Calculated properties

Q: What does PBE+D3(BJ) give for Cu6SeS5 (space group P3m1, no. 156) (at 4.5 gigapascals)?
A: The mean density of states in a window of roughly ±0.4 eV centred on EF is 0.315 states/eV per atom.

Task: estimate the r²SCAN+rVV10 result for Sb4SeS (space group P3m1) (remark: doubtful).
Answer: mean density of states in a window of roughly ±0.4 eV centred on EF 0.425 states/eV per atom

Q: What does DFT (LDA) give for thorium dodecaboride (ThB12) (space group Fm-3m, no. 225) (-1.2% (111) biaxial strain)?
A: The mean density of states in a window of roughly ±0.4 eV centred on EF is 0.127 states/eV per atom, the strain energy per atom is 4.823 meV per atom and the half-trace of the in-plane stress tensor (compression negative) is -8.073 GPa.

Q: What does DFT-PBEsol give for Cu6Al5 (space group C2/c, no. 15)?
A: The mean density of states in a window of roughly ±0.4 eV centred on EF is 0.342 states/eV per atom.

Q: What does vdW-DF give for Ga5AlN5Sb (space group P3m1, no. 156)?
A: The mean density of states in a window of roughly ±0.4 eV centred on EF is 0.109 states/eV per atom.

Q: What does rev-vdW-DF2 give for TaMo2ReS8 (space group P2/m) (at 1.5 GPa)?
A: The mean density of states in a window of roughly ±0.4 eV centred on EF is 0.519 states/eV per atom.

Q: What does DFT-PBEsol give for Mn6SSe4Te (space group P3m1, no. 156)?
A: The mean density of states in a window of roughly ±0.4 eV centred on EF is 0.498 states/eV per atom, the spin polarization around the Fermi energy is -28.23 % and the highest spin moment of any atom is 4.311 μB.

Task: estimate the rev-vdW-DF2 result for NbW3Se8 (space group P-6m2, no. 187) (remark: doubtful).
Answer: mean density of states in a window of roughly ±0.4 eV centred on EF 0.224 states/eV per atom